Simulation summary

DFT (r2SCAN) predicts that vanadium (V, which isn't a vacancy) on Ga's site in Ga3AlP4 (P-43m) (an ordered alloy) has a QTAIM charge of the V atom with the defect in the +1 charge state of 1.38 e, a QTAIM charge of the V atom with the defect in the 0 charge state of 1.32 e and a QTAIM charge of the V atom with the defect in the -1 charge state of 1.19 e.